Calculations on BaZnCoF6 (C2/c, #15) with r2SCAN+U yield a stiffness matrix element C44 of 30.7 GPa, a stiffness matrix element C55 of 30.3 GPa, a stiffness matrix element C66 of 20.8 GPa, a stiffness matrix element C15 of 12.5 GPa, a stiffness matrix element C25 of -13.3 GPa and a stiffness matrix element C35 of -1.1 GPa.
With r²SCAN, we obtain for BiNb3O9 (P2_1/m, #11) an electron effective mass along [010] of 0.62 mₑ, a me* (21° from [001]) of 1.9 mₑ and a mn* at 21° to the bc-plane normal of 4.3 mₑ.
With r²SCAN, we obtain for Cu8Zn2Si (C2/m, #12) a maximum ρλ over the transport axes of 10.3 ×10⁻¹⁶ Ω m².
With r2SCAN+rVV10 shifted to the HSE06 gap, we obtain for C19H13BrO2 (P2_1, #4) a direct absorption edge (α = 1 μm⁻¹) of 3.60 eV, a computed blueshift of the absorption onset from the bandgap of 0.02 eV, a direct absorption edge (α = 10 μm⁻¹) of 3.99 eV, an optical absorption coefficient for vertical transitions at a wavelength of 589 nm of 0.00 per μm and an ideal solar cell efficiency for a 0.5 μm thick absorber with direct absorption only of 0.8 %.
Calculations on VIrGe (F-43m, #216) with HSE yield a computed E_gap of 1.3 eV.
Calculations on Nb3Ga2N (P4_132, #213) with r²SCAN yield a Nb–N nearest-neighbor distance of 2.19 Å and a NN Ga–Ga separation of 2.60 Å.
Calculations on ZnAu2F8 (P4/mcc) with r2SCAN + SOC yield a r2SCAN band gap with spin-orbit coupling of 2.07 eV.
Calculations on V2WRh5 (Pbam, #55) with r²SCAN yield a DOS at the Fermi level (SOC included) of 0.66 per eV per atom and a spin-orbit-corrected cohesive energy E_coh of 5.71 eV/atom.